Calculated properties

## Bi4SnSiO10 (space group No. 8)
MACE-MPA-0 (machine-learned potential) results
remark: doubtful: the cell and its end members may not have kept one structure
energy of mixing from Bi2SnO5 and Bi2SiO5 in the Cmc21 structure: 5.006 meV/atom